First-principles data

LAK with a full core hole on r2SCAN geometries predicts that an O atom (neighbours Zn at 1.89 Å (which has 4 O), Zn at 1.95 Å (4 O), In at 2.09 Å (5 O), Zn at 2.10 Å (5 O)) in a-In-Zn-O (cation ratio In:Zn = 1:3) (defect-free quenched configuration #7, spectral broadening 1 eV, measured ZnO peak used as the energy calibration standard) (remark: such values missed their lab check; a learned potential made the glass) has an O K-edge onset energy (σ = 0.25 Mb) of 531.49 eV, an intensity-weighted mean energy of the O K-edge absorption (528–548 eV) of 538.90 eV, a location of the 1st of 3 maxima in the O K-edge absorption cross-section of 537.2 eV, an energy of the 2nd of 3 peaks in the O K-edge XANES of 541.9 eV and an O K-edge XANES peak position (peak 3 of 3) of 546.8 eV.